Calculations on the gas-phase reaction SiH3(iBu) → SiH2 + isobutane with PBE0-D3(BJ) yield an absolute wavenumber of the transition state's imaginary normal mode of 1191 1/cm, a d(Si-H) of the breaking bond in the transition state of 1.501 angstrom, a d(Si-C) of the breaking bond in the transition state of 2.262 angstrom and a TS C-H bond distance (bond being made) of 1.571 angstrom.
With PBE0-D3(BJ), we obtain for the gas-phase reaction InMe2Cl + H2O → InMeCl(OH) + CH4 an absolute wavenumber of the transition state's imaginary normal mode of 1402 1/cm, a d(O-H) of the breaking bond in the transition state of 1.254 angstrom, a d(In-C) of the breaking bond in the transition state of 2.396 angstrom, a TS C-H bond distance (bond being made) of 1.408 angstrom and a TS In-O bond distance (bond being made) of 2.157 angstrom.
Calculations on the gas-phase reaction YI3 + H2O → YI2(OH) + HI with PBE0-D3(BJ) yield an absolute wavenumber of the transition state's imaginary normal mode of 148 1/cm, a d(O-H) of the breaking bond in the transition state of 2.172 angstrom, a d(Y-I) of the breaking bond in the transition state of 3.179 angstrom, a TS I-H bond distance (bond being made) of 1.637 angstrom and a TS Y-O bond distance (bond being made) of 1.998 angstrom.
Calculations on the gas-phase reaction MoO2F2 + SiH4 → MoO2HF + SiH3F with PBE0-D3(BJ) yield an absolute wavenumber of the transition state's imaginary normal mode of 240 1/cm, a d(Si-H) of the breaking bond in the transition state of 1.706 angstrom, a d(Mo-F) of the breaking bond in the transition state of 2.088 angstrom, a TS Mo-H bond distance (bond being made) of 1.833 angstrom and a TS F-Si bond distance (bond being made) of 1.852 angstrom.
With PBE0-D3(BJ), we obtain for the gas-phase reaction SiMe4 + NH3 → SiMe3(NH2) + CH4 an absolute wavenumber of the transition state's imaginary normal mode of 793 1/cm, a d(N-H) of the breaking bond in the transition state of 1.117 angstrom, a d(Si-C) of the breaking bond in the transition state of 2.455 angstrom, a TS C-H bond distance (bond being made) of 1.634 angstrom and a TS Si-N bond distance (bond being made) of 1.907 angstrom.
Calculations on the gas-phase reaction Si(iBu)(OMe)3 → SiH(OMe)3 + Me2C=CH2 with PBE0-D3(BJ) yield an absolute wavenumber of the transition state's imaginary normal mode of 554 1/cm, a d(C-H) of the breaking bond in the transition state of 1.821 angstrom, a d(Si-C) of the breaking bond in the transition state of 2.100 angstrom and a TS Si-H bond distance (bond being made) of 1.592 angstrom.
Calculations on the gas-phase reaction Ru(hfac)2(CO)2 + H2 → RuH(hfac)(CO)2 + Hhfac (hfac: hexafluoroacetylacetonato) with ωB97M-V yield an absolute wavenumber of the transition state's imaginary normal mode of 577 1/cm, a breaking H-H bond length in the transition state of 0.926 angstrom, a d(Ru-O) of the breaking bond in the transition state of 3.142 angstrom, a TS O-H bond distance (bond being made) of 1.424 angstrom and a TS Ru-H bond distance (bond being made) of 1.678 angstrom.
With PBE0-D3(BJ), we obtain for the gas-phase reaction Sb(OEt)3 + H2O → Sb(OH)(OEt)2 + EtOH an absolute wavenumber of the transition state's imaginary normal mode of 373 1/cm, a d(O-H) of the breaking bond in the transition state of 1.361 angstrom, a d(Sb-O) of the breaking bond in the transition state of 2.187 angstrom, a TS O-H bond distance (bond being made) of 1.084 angstrom and a TS Sb-O bond distance (bond being made) of 2.284 angstrom.
With PBE0-D3(BJ), we obtain for the gas-phase reaction Ti(NEt2)4 + HF → TiF(NEt2)3 + HNEt2 an absolute wavenumber of the transition state's imaginary normal mode of 188 1/cm, a d(F-H) of the breaking bond in the transition state of 1.212 angstrom, a d(Ti-N) of the breaking bond in the transition state of 2.098 angstrom, a TS N-H bond distance (bond being made) of 1.195 angstrom and a TS Ti-F bond distance (bond being made) of 2.820 angstrom.
With ωB97M-V, we obtain for the gas-phase reaction BEt3 → BHEt2 + C2H4 an absolute wavenumber of the transition state's imaginary normal mode of 277 1/cm, a d(C-H) of the breaking bond in the transition state of 1.842 angstrom, a d(B-C) of the breaking bond in the transition state of 1.832 angstrom and a TS B-H bond distance (bond being made) of 1.236 angstrom.
With PBE0-D3(BJ), we obtain for the gas-phase reaction SiCl3(NHtBu) → SiCl3(NH2) + Me2C=CH2 an absolute wavenumber of the transition state's imaginary normal mode of 1240 1/cm, a d(C-H) of the breaking bond in the transition state of 1.219 angstrom, a d(N-C) of the breaking bond in the transition state of 2.398 angstrom and a TS N-H bond distance (bond being made) of 1.598 angstrom.
Calculations on the gas-phase reaction Ti(N(CH3)2)4 → TiH(N(CH3)2)3 + CH3NCH2 with PBE0-D3(BJ) yield a modulus of the imaginary harmonic frequency of the transition structure of 85 1/cm, a C–H distance in the transition state, breaking bond of 2.106 angstrom, a Ti–N distance in the transition state, breaking bond of 2.59 angstrom and a Ti···H distance in the TS geometry (bond making) of 1.776 angstrom.
Calculations on the gas-phase reaction B(iPr)3 → BH(iPr)2 + propene with PBE0-D3(BJ) yield an absolute wavenumber of the transition state's imaginary normal mode of 168 1/cm, a d(C-H) of the breaking bond in the transition state of 1.949 angstrom, a d(B-C) of the breaking bond in the transition state of 1.963 angstrom and a TS B-H bond distance (bond being made) of 1.228 angstrom.
Calculations on the gas-phase reaction BiF3 + NH3 → BiF2(NH2) + HF with PBE0-D3(BJ) yield an absolute wavenumber of the transition state's imaginary normal mode of 385 1/cm, a d(N-H) of the breaking bond in the transition state of 1.310 angstrom, a d(Bi-F) of the breaking bond in the transition state of 2.577 angstrom, a TS F-H bond distance (bond being made) of 1.113 angstrom and a TS Bi-N bond distance (bond being made) of 2.191 angstrom.
With PBE0-D3(BJ), we obtain for the gas-phase reaction BMe2(NEtMe) → BMe2(NHMe) + C2H4 an absolute wavenumber of the transition state's imaginary normal mode of 998 1/cm, a d(C-H) of the breaking bond in the transition state of 1.786 angstrom, a d(N-C) of the breaking bond in the transition state of 1.653 angstrom and a TS N-H bond distance (bond being made) of 1.113 angstrom.
Calculations on the gas-phase reaction SiHMe3 + HF → SiHMe2F + CH4 with PBE0-D3(BJ) yield an absolute wavenumber of the transition state's imaginary normal mode of 891 1/cm, a d(F-H) of the breaking bond in the transition state of 1.230 angstrom, a d(Si-C) of the breaking bond in the transition state of 2.169 angstrom, a TS C-H bond distance (bond being made) of 1.295 angstrom and a TS Si-F bond distance (bond being made) of 2.013 angstrom.
Calculations on the gas-phase reaction In(nBu)Cl2 → InHCl2 + C4H8 (C4H8: 1-butene) with PBE0-D3(BJ) yield an absolute wavenumber of the transition state's imaginary normal mode of 920 1/cm, a d(C-H) of the breaking bond in the transition state of 1.719 angstrom, a d(In-C) of the breaking bond in the transition state of 2.259 angstrom and a TS In-H bond distance (bond being made) of 1.854 angstrom.
Calculations on the gas-phase reaction MnCp2 + HF → MnCpF + CpH with PBE0-D3(BJ) (remark: a ground state's spin is unsure) yield an absolute wavenumber of the transition state's imaginary normal mode of 896 1/cm, a d(F-H) of the breaking bond in the transition state of 1.203 angstrom, a d(Mn-C) of the breaking bond in the transition state of 3.142 angstrom, a TS C-H bond distance (bond being made) of 1.368 angstrom and a TS Mn-F bond distance (bond being made) of 2.025 angstrom.
With PBE0-D3(BJ), we obtain for the gas-phase reaction Rh(cod)Cp → Rh(cyclo[CH2CH2CHCHCH2CHCHCH]) + CpH (cod: 1,5-cyclooctadiene) a modulus of the imaginary harmonic frequency of the transition structure of 1482 1/cm, a C–H distance in the transition state, breaking bond of 1.527 angstrom, a Rh–C distance in the transition state, breaking bond of 2.863 angstrom and a C···H distance in the TS geometry (bond making) of 1.337 angstrom.
Calculations on the gas-phase reaction GeCl3(O2CH) → GeHCl3 + CO2 with PBE0-D3(BJ) yield an absolute wavenumber of the transition state's imaginary normal mode of 555 1/cm, a d(C-H) of the breaking bond in the transition state of 1.370 angstrom, a d(Ge-O) of the breaking bond in the transition state of 2.099 angstrom and a TS Ge-H bond distance (bond being made) of 1.751 angstrom.
With PBE0-D3(BJ), we obtain for the gas-phase reaction Co(EtCp)2 → Co(EtCp)(CH3) + cyclo[C(CH2)CHCHCHCH] (remark: a ground state's spin is unsure; a bond opens before this saddle, over an unknown barrier) a modulus of the imaginary harmonic frequency of the transition structure of 363 1/cm, a breaking C–C bond length in the transition state of 1.957 angstrom, a Co–C distance in the transition state, breaking bond of 2.812 angstrom and a Co···C distance in the TS geometry (bond making) of 2.086 angstrom.
With PBE0-D3(BJ), we obtain for the gas-phase reaction SiH3N(C(CH3)(NCH(CH3)2))(CH(CH3)2) → CH3CH(CH3)NC(CH3)NC(CH3)CH3 + SiH4 a modulus of the imaginary harmonic frequency of the transition structure of 536 1/cm, a C–H distance in the transition state, breaking bond of 1.539 angstrom, a Si–N distance in the transition state, breaking bond of 3.271 angstrom and a Si···H distance in the TS geometry (bond making) of 1.555 angstrom.
With PBE0-D3(BJ), we obtain for the gas-phase reaction Ga(vinyl)3 → GaH(vinyl)2 + C2H2 an absolute wavenumber of the transition state's imaginary normal mode of 748 1/cm, a d(C-H) of the breaking bond in the transition state of 1.787 angstrom, a d(Ga-C) of the breaking bond in the transition state of 2.167 angstrom and a TS Ga-H bond distance (bond being made) of 1.646 angstrom.
Calculations on the gas-phase reaction Ni(tmeda)Cl2 → Ni(CH3N(CH2)CH2CH2N(CH3)CH3)Cl + HCl (tmeda: tetramethylethylenediamine) with PBE0-D3(BJ) (remark: a bond opens before this saddle, over an unknown barrier) yield a modulus of the imaginary harmonic frequency of the transition structure of 219 1/cm, a C–H distance in the transition state, breaking bond of 1.618 angstrom, a Ni–Cl distance in the transition state, breaking bond of 3.282 angstrom and a Cl···H distance in the TS geometry (bond making) of 1.451 angstrom.